First-principles data

Within a mean-field microkinetic model on r2SCAN+rVV10//rev-vdW-DF2 (worse than guessing on published processes), IrSi thermal ALD (IrCl₃ → SiH₄ pulse sequence) on IrSi(011) (Si-terminated, b < a < c) (doses: 10 Pa for 2 s then 100 Pa for 10 s, with 5 s purges) (remark: this model missed its lab check; growth from the precursor alone may be false; some by-products' volatility is assumed; saturation is unsure, as dense layers rebuild the surface; self-limited growth, off the film's composition; not yet steady) is found to have a net growth per cycle (GPC) of Ir at 100 °C of 0.50 atoms/nm² and a net growth per cycle (GPC) of Si at 100 °C of 0.00 atoms/nm².